{"compound": "CsBF₄ (caesium tetrafluoroborate)", "space_group": "Pnma", "method": "r2SCAN", "calculated band gap [eV]": 8.71}
{"compound": "YSc₂MgC", "space_group": "P4/mmm", "method": "r2SCAN", "states at the Fermi level per eV per atom of its element (Y 4d)": 1.15, "states at the Fermi level per eV per atom of its element (Sc 3d)": 0.65, "states at the Fermi level per eV per atom of its element (C 2p)": 0.037}